Computed values

Calculations on orthorhombic Pca2_1 HfO2 doped with Sn on 6.25% of the cation sites, with uncompensated vacancies on 1.56% of the O sites (stress-free, one quasi-random Hf30Sn2O63 cell, uniform polarization reversal through the tetragonal structure) with r2SCAN meta-GGA (remark: not checked against measurements; the tetragonal structure is distorted) yield a switching barrier E_b of 70.3 meV per formula unit, an energy offset of the reversed-polarization state from the starting state, without dopant migration of 28.4 meV per formula unit and a c-axis spontaneous polarization, half the polarization change on switching of 46.7 μC cm⁻².

Calculations on cubic zirconium monocarbide(2 1 1) (Fm-3m, no. 225) (15.4 Å slab, relaxed in the 1×1 cell, a cut that shares one atomic plane's atoms between the two sides, with C outermost on one side and Zr on the other, on the side cut with C outermost, for the outermost C atom) with r2SCAN meta-GGA (remark: may depend on the slab's thickness; a molecule has left the face, so the crystal has begun to decompose; r2SCAN probably overstates the clean faces' magnetism) yield an outward displacement from the ideal bulk position of -0.38 Å, a lateral atomic relaxation from the bulk-truncated position of 2.01 Å, a partial charge from Bader analysis of -0.68 e, a closest C–C separation of 1.283 Å and an atomic moment μ_at of 0.00 μ_B.